formula; symmetry; case; method; nearest-neighbour distance dNN of Au (neighbour: S), charge -2 [Å]; Au off-site displacement, q = -2 [Å]
stibnite Sb2S3; Pnma, orthorhombic; gold on the antimony site (Au(Sb)), on the 4c site with 6 S neighbours at a mean 2.84 Å; DD-RSH-CAM; 2.38; 1.41